Computed values

Ni on Si's site near the interface of pseudomorphic Si0.75Ge0.25 on Si(001), d = 2.1 Å from interface 1 into Si0.75Ge0.25, NN: 4 Si; r²SCAN (remark: one site in one model; shallow levels aren't counted); lowest-energy charge state with the Fermi level at the Si0.75Ge0.25 valence band edge: 0.00 e; lowest-energy charge state with the Fermi level at the Si0.75Ge0.25 CBM: -1 e
monoclinic ZrO2, Ga_{Zr}–Ga_{Zr}, net charge -2 e; r²SCAN (remark: such values missed their lab check); O 1s XPS binding energy shift from the pristine host (initial-state approximation, one atom 1.1 Å away from the defect center): -0.69 eV; O 1s binding energy shift from the defect-free crystal in the initial-state approximation, for one atom 2.1 Å from the defect centre (lower value of 2 site types at this distance): -0.44 eV; O 1s BE shift vs. defect-free bulk in the initial-state approximation (single atom 2.1 Å from the defect centre, higher-valued of 2 environments at this distance): -0.37 eV; O 1s XPS binding energy shift from the pristine host (initial-state approximation, one atom 2.4 Å away from the defect center): -0.47 eV; O 1s XPS binding energy shift from the pristine host (initial-state approximation, one atom 2.7 Å away from the defect center): -0.39 eV; O 1s binding energy shift from the defect-free crystal in the initial-state approximation, for one atom 2.9 Å from the defect centre (lower value of 2 site types at this distance): -0.51 eV
aqueous Zr-O scission with H2O2 as the etching species (no O-O cleavage, Zr(OH)2F-OZr(OH)3 cluster for ZrO2), 1 M etchant, 3 more waters treated explicitly, bond from the metal to the incoming group forms first; LC-ωPBE-D3(BJ)/SMD//B3LYP-D4 (remark: this method missed its lab check; includes the metal's uptake of water; the metal may hold too few waters; forms with a further bridge, which can be much lower, were left out); ΔG‡ of TS4 measured from the separated reactants at 25 °C (step with 2 H transfers): -56.7 kJ/mol; Gibbs energy of the fourth intermediate relative to the separated reactants, with the bond whole and a new group other than water on the metal, 25 °C: -107.9 kJ/mol; ΔG(TS5, Zr-O breaking) at 25 °C relative to separated reactants: -52.1 kJ/mol; relative free energy of the product complex (PC) at 25 °C, with the sum of the isolated reactants set to zero: -75.8 kJ/mol
CuAl2 [I4/mcm, tetragonal], Sc_{Al}; r²SCAN (remark: not checked against measurements); defect formation energy of dissolved Sc, chemical potentials fixed by bulk Sc and bulk Al: -0.84 eV
substrate-free (0001) slab of 6 cation planes cut from hexagonal La2O3 (space group P-3m1), indexed on a 3.9 × 3.9 × 6.1 Å cell, 2×2 cell, bare, doped with 1 Si for La and 1 N for O per 53 Å² cell, dopants in the second cation layer; one-shot HSE06 on r2SCAN+rVV10 orbitals and geometries (remark: not checked against measurements; the k-mesh can miss a band edge); ionisation energy at the face closer to the dopants: 5.99 eV; VBM depth below the far-side vacuum level: 5.60 eV; electron affinity of the surface near the dopants: 1.32 eV; electron affinity Eea of the film face away from the dopants: 0.92 eV; calculated band gap (counting any surface states): 4.67 eV
gas-phase reaction Nb(N(CH3)2)5 + Al(CH3)3 → Nb(N(CH3)2)4(CH3) + Al(N(CH3)2)(CH3)2; PBE0-D3(BJ)//ωB97X-D3(BJ) (remark: not checked against measurements); enthalpy of reaction at 298 K: -10.1 kJ/mol
otherwise unpassivated Ge(001)-(2×1), reaction SbH* → Sb* + H* (decomposition of an adsorbed fragment; the group's H moves to a surface Ge atom that is three or more bonds from its site) bridging neighbouring atoms of two dimers in one row (Ge and Ge), surface supercell of 2.56 nm²; HSE06-D3(BJ)//r2SCAN+rVV10 (remark: r2SCAN+rVV10 missed its lab check on barriers); barrier height: 1.36 eV; barrier for the reverse reaction: 1.70 eV
amorphous indium-zinc oxide (1:3 In:Zn), O atom (bonded to 1 In and 3 Zn; 3.25 Å from the defect) at an O vacancy with one H 3.4 Å away (charge -1; as H on metal; the missing O was bonded to 4 Zn; the metals nearest to the vacant site are In at 1.8 Å, Zn at 1.9 Å, Zn at 1.9 Å, Zn at 2.7 Å and Zn at 3.1 Å); LAK on r2SCAN geometries (remark: such values missed their lab check; a learned potential made the glass; it may ionize in a larger cell; metals trap two of the electrons, and in HSE06 such forms are almost never as stable as charge +1); ¹⁷O NMR quadrupolar coupling parameter C_Q: -1.91 MHz
NbAl3 [I4/mmm], P trapped at a vacancy of Nb, P next to 8 Al, including the vacancy's formation, P taken from PH3 with release of H2, removed Nb referred to the pure element; r2SCAN+rVV10 on rescaled r2SCAN geometries (remark: not checked against measurements); heat of solution without zero-point correction: 3.07 eV; solution energy including r2SCAN zero-point energy: 2.88 eV
α-Al2O3, Na_{Al}, M_tot = 3 μ_B at q = +1, M_tot = 2 μ_B at q = 0; HSE (remark: the spin is unsure; from an extrapolated curve; such values missed their lab check); Franck–Condon energy EFC in final charge state +1, from the ground-state geometry of initial charge state 0: 1.30 eV; SHR in charge state +1, from the geometry of charge state 0: 19
F_O defect in amorphous In2O3, Q = +1, fluoride ion, CN = 3, r(In–F) = 2.11/2.15/2.27 Å; r²SCAN (remark: a learned potential made the glass); highest defect-mode frequency in the harmonic, fixed-host approximation: 479 cm⁻¹; net Bader charge of that fluorine atom: -0.80 e
Hg-doped InP (F-43m, 6.25% of In sites substituted, 1.2×10²¹ cm⁻³), periodic doping, neutral charge state, lattice vectors held at pristine r2SCAN+rVV10 values, SOC off; r²SCAN (remark: not checked against measurements); E_VBM − EF (pristine host, rigid bands, equal hole concentration): 0.273 eV; density of states at EF with the host bands unperturbed and EF shifted to give the same hole concentration: 7.1e+21 per eV per cm³
phosphorus outdiffusion at the copper (100) surface, 1.7 P atoms/nm², from the most stable site 2.15–4.3 Å below the surface to the most stable surface site; RPBE + harmonic transition-state theory on rescaled rev-vdW-DF2 geometries and vibrations (remark: not checked against measurements; the saddle leads to a state with a displaced host atom); log₁₀(k/s⁻¹) at 200 °C: 11.1; log₁₀(k/s⁻¹) at 300 °C: 11.4; log₁₀(k/s⁻¹) at 400 °C: 11.6
vitreous WO3, reaction W-O + HF → W-F + H-O of one molecule with one W-O bond, one representative site, d(W–O) = 1.94 Å, ∠W–O–W = 121°, attacked W bound to 6 O, leaving O to 2 W; r2SCAN+rVV10 (remark: not checked against measurements; a learned potential made the glass; its cells are open ones, with large voids; the search is unsure in glasses with a metal); encounter complex energy relative to the infinitely separated molecule and glass: -0.35 eV
a single Pd adatom at a B step (with a triangular microfacet) of Pd(111); transition-state theory on r2SCAN+rVV10 with PBEsol's prefactor (remark: this method missed its lab check on barriers; the slab's magnetism may be an artefact; only a scale, as the barrier is under 3 kT); Γ_hop per path on the terrace at 250 °C: 1e+11 s⁻¹; Γ_hop per path on the terrace at 400 °C: 2e+11 s⁻¹
pristine Ir(111), band of the antisymmetric C-H stretch of CH3 bonded to Al and Ir (the higher in wavenumber of 2 such; one mode per cell) at the reacting site before the step Cl* + AlMe2* → AlMe2Cl (earlier: AlMe2Cl monomer dissociates at its bond to Cl), simulation cell of 1.0 nm²; GGA-PBEsol (remark: such values missed their lab check in r2SCAN+rVV10); harmonic frequency ω: 2977 cm⁻¹
the reaction N2H4* + Cl* → NH2NH* + HCl* on Mo(321) precovered with 7.2 Cl per nm², 1.11 nm² cell; harmonic transition-state theory on RPBE//rev-vdW-DF2 (remark: the barrier may be too high, as the path starts above the reactants' lowest state); log₁₀(k1/s⁻¹), forward step, per site with θ = 1 for each adsorbed reactant, T = 200 °C: -2.2; log₁₀(k1/s⁻¹), forward step, per site with θ = 1 for each adsorbed reactant, T = 300 °C: 0.6; log₁₀(k1/s⁻¹), forward step, per site with θ = 1 for each adsorbed reactant, T = 400 °C: 2.6; log10 of the reverse rate constant in s⁻¹ at 300 °C, per site at unit coverages: 9.1
ferroelectric LiNbO3, Au_{i}; DD-RSH-CAM (remark: a lower state may be missing; spin-orbit coupling matters here, and is left out; less sure for a partly filled d or f shell; the guest may have taken a host atom's site; this method missed its lab check); (1+/3+) thermodynamic transition level above the valence band edge: 2.92 eV; (1+/3+) thermodynamic transition level below the conduction band edge: 3.27 eV
reaction Ni(EtCp)2* → Ni(EtCp)* + (EtCp)* on Ni/Si-terminated NiSi(111) precovered with 2.6 N(CH3)2 per nm², A = 1.54 nm²; optB88-vdW//rev-vdW-DF2 (remark: the same calculation in rev-vdW-DF2 missed its lab check on clean surfaces' barriers; a lower path may have been missed; any barrier to entering the layer is left out; only an estimate, as no saddle converged); transition-state energy relative to the gas-phase reactant: -0.41 eV
TaN(100) (cubic, clean, distorted), surface Ta atom (bonded to 5 N, and to O of the adsorbate; 0.2 Å below the adsorbate-free surface's top heavy atom) beside intact adsorbed MoOCl4, surface coverage 0.65 nm⁻²; PBEsol ΔSCF on r2SCAN+rVV10 geometries (remark: its lab check passed, but had no case like this; the thin slab distorts; the surface is metastable, as it has a lower form; partly dissociated, with a bond stretched by over 18%; the slab is probably too thin, so it may be 0.4 eV off; its calibration, in a metal, may not carry over; at best metastable, as a reacted form is lower); Ta 4f7/2 core-level binding energy relative to EF (calibrated against one experimental peak): 23.99 eV
wurtzite ZnO [P63mc, hexagonal], Cu_{Zn}–In_{Zn}, charge +1, spin 1/2, about C1 symmetry, nucleus: Cu with 4 O at 1.91 to 2.14 Å, part of the defect and with the most spin; PBEsol on HSE06 geometries (remark: not checked against measurements); ⁶³Cu quadrupole coupling constant CQ: 79.3 MHz
4H-SiC [P63mc], Mg on Si's site next to Ti on Si's site, 4H polytype, charge 0, C1 symmetry; PBEsol at r2SCAN's lattice (remark: the ground state's spin is unsure); average distance between the defect Mg atom and 4 neighboring C atoms: 2.101 angstrom
In at an Mo site in a-Mo2C, arithmetic mean over sites; r²SCAN (remark: not checked against measurements; a learned potential made the glass); E_sub (vs. bulk In and bulk Mo): 1.49 eV
the reaction Hf(CH3O)(MeCp)2(CH3)* + H* → Hf(CH3O)(MeCp)2* + CH4* on Si-terminated HfSi(210) (axes b < c < a); harmonic transition-state theory on optB88-vdW//rev-vdW-DF2 (remark: the same calculation in rev-vdW-DF2 missed its lab check on barriers); log₁₀(k1/s⁻¹), forward step, per site with θ = 1 for each adsorbed reactant, T = 200 °C: -5.2; log₁₀(k1/s⁻¹), forward step, per site with θ = 1 for each adsorbed reactant, T = 300 °C: -1.7; log₁₀(k1/s⁻¹), forward step, per site with θ = 1 for each adsorbed reactant, T = 400 °C: 0.7; log10 of the reverse rate constant in s⁻¹ at 300 °C, per site at unit coverages: -10.1
C on N's site in a stack of monoclinic HfO2(010) between TiN(001) electrodes with 7.5 more O per nm², in the electrode's outer plane at interface 1, at a site bonded to 5 Ti, 9.4×10¹³ per cm²; r²SCAN (remark: one site in one model); distance from the C atom to its nearest bonded neighbour, Ti: 2.080 angstrom; QTAIM atomic charge of C: -1.65 e
missing O atom near the interface of noncrystalline Al2O3 with the β-Ga2O3(-201) surface, 3.1 Å from interface 1 on the amorphous Al2O3 side; TASK (remark: one site in one model; one charge is only metastable; a lower structure may be missing; the same calculation in HSE06 missed its lab check); defect transition energy (+2/+1) measured upward from the top of the β-Ga2O3 valence band: 4.63 eV
zinc-blende AlAs, Ta_{Al}, +2 charge state, 1 × 10²⁰ defects per cm³, at 300 K within the relaxation time approximation, excluding scattering by free carriers; r2SCAN + T-matrix and Boltzmann transport (remark: this method missed its lab check on dopants that give free carriers; the defect's scattering is probably a little low); frequency at which the cumulative κL reaches 50% of its total: 1.6 THz; MFP below which phonons contribute 50% of the lattice thermal conductivity: 81 nm
reaction Ru(Me-amd)2(CO)2* → Ru(Me-amd)2(CO)* + CO* on Ru(0001) precovered with 15.7 Zn per nm², 1.59 nm² cell, Me-amd: N,N'-dimethylacetamidinate; optB88-vdW//rev-vdW-DF2 (remark: the same calculation in rev-vdW-DF2 missed its lab check on clean surfaces' barriers; the clean surface was searched harder than the layer; it binds differently on the clean surface); transition-state destabilization relative to the clean surface, both energies referenced to the gas (positive = less stable): 4.76 eV
the aqueous cleavage of the Ge-Ge bond of Ge(OGeH3)3-GeH3 (a cluster model of germanium under its native oxide) by F⁻, 3 further explicit waters, etchant at 1 mol/L, associative path; B3LYP-D4/C-PCM (remark: this method missed its lab check; rough, as its top isn't a saddle; ωB97M-V's barriers for Ge and SiGe are far above those from measured etch rates); rise in G at 25 °C evaluated between the same two points as the ωB97M-V barrier: 155.8 kJ/mol
Ni3Si [Pm-3m, cubic], V_Ni–Cl complex; RPBE on rescaled r2SCAN geometries (remark: not checked against measurements; the small cell strains the interstitial, raising its energy); common logarithm of the vacancy content per matrix atom that puts half of the Cl in Cl–vacancy complexes at 100 °C: -49.5; common logarithm of the vacancy content per matrix atom that puts half of the Cl in Cl–vacancy complexes at 400 °C: -27.2; common logarithm of the vacancy content per matrix atom that puts half of the Cl in Cl–vacancy complexes at 800 °C: -16.8
aqueous-phase scission of the aluminum–phosphorus bond in AlCl2(H2O)-PH2 (a molecular model for AlP) by the OH⁻ ion, hydrolysis, alternative to the lowest path located, +3 explicit H2O, 1 M etchant; ωB97M-V/SMD//B3LYP-D4 (remark: this method missed its lab check; the metal has fewer neighbors than in many solids, so may react far more easily than its film; the metal may hold too few waters; ωB97M-V's barriers on metals are below measured ones); largest free energy barrier at 25 °C measured from the reactants or any preceding minimum: 49.1 kJ/mol
Au/Co(0001) (single adatom, 3% biaxial tensile strain); RPBE; nearest-neighbour distance to Co at the preferred adsorption site: 2.60 angstrom; elevation above the unadsorbed surface's outermost atom at the energetically lowest site: 2.12 angstrom; Bader charge in the most favourable adsorption site: -0.36 e; magnitude of the adatom's Hirshfeld magnetic moment (spin only) at the lowest-energy site: 0.11 Bohr magnetons; hcp-site energy referenced to the fcc site: -0.037 eV